Computed values

Formula  Space group  Functional  Result
CaPd$_{7}$  Fm-3m, no. 225  DFT (r2SCAN)  absorption of a small sphere in water (400 to 700 nm) 21 μm²/μm³; absorption of a small sphere in water (700 to 1350 nm) 4.1 μm²/μm³
LiMn(SO4)(OH)  P21/c  r2SCAN+U  electron density of states mass 0.57 m_e; effective density of conduction states at 300 K 1.1e+19 per cm³; distance to the next conduction band of its spin 0.47 eV; hole mass 14 m_e; hole density of states mass 13 m_e; effective density of valence states at 300 K 1.2e+21 per cm³
Fr$_{2}$AgMoCl$_{6}$  Fm-3m, no. 225  r2SCAN+U+rVV10  nearest neighbours (Mo–Cl) 2.48 Å; nearest neighbours (Ag–Cl) 2.71 Å; nearest neighbours (Fr–Cl) 3.68 Å
RhAg$_{2}$Zn$_{5}$  I4/mmm, no. 139  DFT (r2SCAN)  states at the Fermi level per eV per atom of its element (Rh 4d) 0.47; states at the Fermi level per eV per atom of its element (Ag 4d) 0.032; states at the Fermi level per eV per atom of its element (Zn 3d) 0.006
Y$_{2}$Ru$_{5}$InB$_{2}$  P4/mbm, no. 127  DFT (r2SCAN)  field gradient Vzz (Y) 9.80 ×10²¹ V/m²; field gradient's asymmetry (Y) 0.52; field gradient Vzz (In) 6.15 ×10²¹ V/m²; field gradient's asymmetry (In) 0.00; quadrupole coupling size (In) 115 MHz; highest NQR line (In) 19.1 MHz
CuZn$_{4}$  I4/m, no. 87  DFT (r2SCAN)  formation energy -0.03 eV/atom
Bi$_{12}$O$_{16}$F$_{5}$  P-1, no. 2  DFT (r2SCAN)  electron density of states mass 4.8 m_e; effective density of conduction states at 300 K 2.6e+20 per cm³; distance to the next conduction band of its spin 0.03 eV; distance to the conduction bottom of the other spin 1.58 eV; hole mass 21 m_e; hole density of states mass 6.7 m_e
LaY$_{2}$Ru  Cmcm, no. 63  DFT (r2SCAN)  mean Bader basin volume (La) 30.8 Å³; mean Bader basin volume (Y) 24.5 Å³; mean Bader basin volume (Ru) 35.0 Å³
C$_{12}$H$_{14}$N$_{2}$O$_{4}$Zn  P-1, no. 2  r2SCAN+rVV10  field gradient Vzz (Zn) 6.13 ×10²¹ V/m²; field gradient's asymmetry (Zn) 0.72; quadrupole coupling size (Zn) 18.1 MHz; highest NQR line (Zn) 5.01 MHz
MgFeIr$_{6}$  P4/mmm, no. 123  DFT (r2SCAN)  mean Bader basin volume (Mg) 4.6 Å³; mean Bader basin volume (Fe) 8.9 Å³; mean Bader basin volume (Ir) 16.6 Å³
Ni$_{2}$MnPtO$_{8}$  P2/m, no. 10  r2SCAN+U  mean Bader charge (Ni) 1.54 e; mean Bader charge (Mn) 2.03 e; mean Bader charge (Pt) 1.92 e; mean Bader charge (O) -0.88 e
ordered Hf$_{0.5}$Zr$_{0.5}$Ag$_{2}$  P4/mmm, no. 123  DFT (r2SCAN)  resistivity times mean free path along worst axis 39.1 ×10⁻¹⁶ Ω m²; spin polarisation of current 12 %
Fe$_{3}$Pd  P4/mmm, no. 123  DFT (r2SCAN)  colour CIELAB (L*) 79; colour CIELAB (a*) 1; colour CIELAB (b*) -1; colour CIELAB (C*) 1
Ni6SbTe2  I4mm  DFT (r2SCAN)  formation energy -0.13 eV/atom
Cu$_{2}$ZnF$_{6}$  Pnnm, no. 58  r2SCAN+U  energy above hull 40 meV/atom; density 4.74 g/cm³
C$_{11}$H$_{12}$O$_{4}$  P-1, no. 2  hybrid DFT (HSE06)  calculated band gap 4.24 eV
MgZr2Nb  P4/mmm  DFT (r2SCAN)  mean Bader charge (Mg) 0.81 e; mean Bader charge (Zr) 0.23 e; mean Bader charge (Nb) -1.28 e
dititanium oxide  Cmcm, no. 63  DFT (r2SCAN)  interband ε2 (0.5 eV) 43; interband ε2 (0.75 eV) 30; interband ε2 (1 eV) 29; interband ε2 (1.25 eV) 41; interband ε2 (1.5 eV) 28; interband ε2 (2 eV) 20
CdRhPuO$_{6}$  P-31c, no. 163  r2SCAN+U  net magnetic moment 0.00 μB/atom
LaPd3Au9  C2/m  DFT (r2SCAN)  calculated band gap 0.00 eV
Ca$_{2}$NiIn$_{8}$  P4/mmm, no. 123  DFT (r2SCAN)  width of hyperbolic range 0.00 eV; mean interband ε2 from 800 to 2500 nm 64
titanium(III) chloride  C2/c, no. 15  hybrid DFT (HSE06)  calculated band gap 2.58 eV
K$_{2}$NaCeCl$_{6}$  P2$_{1}$/c, no. 14  r2SCAN+U  net magnetic moment 0.10 μB/atom
Ba2CdO2Br2  C2/m  r2SCAN+rVV10  mean Bader basin volume (Ba) 26.2 Å³; mean Bader basin volume (Cd) 19.0 Å³; mean Bader basin volume (O) 16.2 Å³; mean Bader basin volume (Br) 37.2 Å³
La$_{2}$GeS  I4$_{1}$/amd, no. 141  r2SCAN+rVV10  sunlight absorbed by an opaque piece 61 %; daylight through a 10 nm film 48 %; width of hyperbolic range 0.00 eV; mean interband ε2 from 800 to 2500 nm 17
KTl$_{2}$VSe$_{4}$  I-42m, no. 121  r2SCAN+rVV10  field gradient Vzz (K) -2.04 ×10²¹ V/m²; field gradient's asymmetry (K) 0.00; quadrupole coupling size (K) 2.98 MHz; highest NQR line (K) 1.49 MHz; field gradient Vzz (Tl) -13.3 ×10²¹ V/m²; field gradient's asymmetry (Tl) 0.26
LuMoO$_{4}$Br  P-1, no. 2  DFT (r2SCAN)  electron mass (at 21° from [1−11]) 1.6 m_e; electron mass (at 19° from [110]) 2.2 m_e; electron mass (at 19° from [1−1−1]) 2.6 m_e
KAs  P2$_{1}$2$_{1}$2$_{1}$, no. 19  r2SCAN+rVV10 shifted to the HSE06 gap  refractive index at 589 nm (along a) 3.18; refractive index at 589 nm (along b) 2.89; refractive index at 589 nm (along c) 2.93
C$_{14}$H$_{11}$F$_{6}$N$_{2}$OP  P-1, no. 2  r2SCAN+rVV10  electrons per atom (filled shells, O 2p) 4.6; band centre from the valence band top (filled shells, O 2p) -3.49 eV; electrons per atom (filled shells, N 2p) 3.0; band centre from the valence band top (filled shells, N 2p) -6.61 eV; electrons per atom (filled shells, F 2p) 5.6; band centre from the valence band top (filled shells, F 2p) -4.97 eV
CaSn$_{2}$S$_{3}$  I4/mmm, no. 139  DFT (r2SCAN)  electron density of states mass 1.1 m_e; effective density of conduction states at 300 K 3e+19 per cm³; distance to the next conduction band 0.26 eV; hole mass 0.11 m_e; hole density of states mass 0.40 m_e; effective density of valence states at 300 K 6.4e+18 per cm³
Cs2NaInI4  P2/m  r2SCAN+rVV10  mean electron effective mass 0.60 m_e
SnAs  I4mm  r2SCAN+rVV10  unscreened plasma energy of free electrons 7.28 eV; least unscreened plasma energy over polarisations 2.72 eV; lowest plasmon 15.82 eV; interband onset 1.18 eV; sunlight absorbed by an opaque piece 37 %; daylight through a 10 nm film 13 %